scheelite-type ScVO4 (I41/a), Ni substituting for V, 1 in 4 | optB88-vdW | net spin moment of the cell 0.999 μB | largest spin moment on one atom 0.514 μB
intermetallic Sc5Pt4Sn (#123), (110) surface, 9.2 Å thick film | PET-OMat-S (machine-learned potential) | surface energy 0.99 J/m2
HfNbPt14 (Cmmm) | PBEsol | density of states within about 0.4 eV of the Fermi level 0.870 states/eV per atom | energy of mixing from HfPt7 and NbPt7 in the I4/mmm structure -0.455 meV/atom
L10 NiPt, point defect Cr_Pt, substitution level 1/16 | GAM (remark: doubtful: it includes the strain energy of another functional's geometry) | substitution energy 0.53 eV
intermetallic BaNi3 (#166), (11-20) surface, 4.1 Å thick film | HSE06 (remark: doubtful: it includes the strain energy of another functional's geometry) | surface energy 0.62 J/m2
copper tin bromide (Cu2SnBr6), neutral point defect V_Br in a sheet, 36-site supercell | HISS | ionization energy 6.67 eV
intermetallic Mg2Sc2Zr, (001) thin film, slab thickness of about 11 Å, indexed in the ordered cell, Mg atoms nearest the surface replaced with Ag | MVS | computed band gap 0.00 eV
WC-type ZrSe, neutral point defect H_i, 54-site supercell | LDA | density of states within about 0.4 eV of the Fermi level 0.236 states/eV per atom
CsHS2O7 (#2), (010) surface, 7.6 Å thick film | LDA | ionization energy 7.88 eV
Pt3SnSeS7 (Cm) | rVV10 | formation energy -0.45 eV/atom
Ga13CN (#160) | PET-OMat-S (machine-learned potential) | shear modulus (Hill average) 32.42 GPa | Young's modulus (Hill average) 82.29 GPa | highest zone-centre vibration of the computed cell 644.7 cm⁻¹ | Poisson's ratio (Hill average) 0.269 | longitudinal speed of sound in a polycrystal 4.489 km/s | transverse speed of sound in a polycrystal 2.524 km/s
intermetallic Ca2Rh4InGa3 (#115), neutral point defect V_Ga (5-fold site), 30-atom supercell, elemental reference states | PET-OMAD-S (machine-learned potential) | formation energy 2.48 eV